{"compound": "rhombohedral calcium metastannate", "space_group": "R3c", "method": "r2SCAN+rVV10", "electron effective mass for density of states calculations [m0]": 0.40, "lightest principal electron mass [m0]": 0.35, "electron effective mass in the heaviest direction [m0]": 0.44, "splitting between the lowest and next conduction bands at the conduction band minimum [eV]": 3.32, "hole density-of-states effective mass [m0]": 5.17, "m_h* along the lightest direction [m0]": 2.20}
{"compound": "trigonal NaLiTiF6", "space_group": "P312", "method": "r2SCAN+rVV10", "electron effective mass for density of states calculations [m0]": 38.99, "lightest principal electron mass [m0]": 37.35, "splitting between the lowest and next conduction bands at the conduction band minimum [eV]": 0.13, "hole density-of-states effective mass [m0]": 36.33, "m_h* along the lightest direction [m0]": 14.49, "hole effective mass in the heaviest direction [m0]": 48.77}